Computed values

Q: What does LAK on r2SCAN geometries give for InGaZnO4 (R3m) containing 1.4×10²¹ cm⁻³ of Re_Ga defects (11.1% of Ga sites) (crystal with Ga and Zn in separate layers, periodic array of neutral dopants, at the undoped r2SCAN lattice, site symmetry m, no spin-orbit coupling) (remark: not checked against measurements; another form is close in energy, and other methods may prefer it)?
A: The average energy of the spin-minority Re d-derived level within the conduction band, referenced to the valence-band maximum is 4.52 eV, the minority-spin Re d conduction-band level bottom above the VBM is 4.10 eV, the top of the minority-spin Re d-derived conduction-band states, measured from the valence band maximum is 4.89 eV, the occupation of the minority-spin Re d state in the CB is 0.0 % and the share on Re of the minority-spin Re d level in the conduction band is 65 %.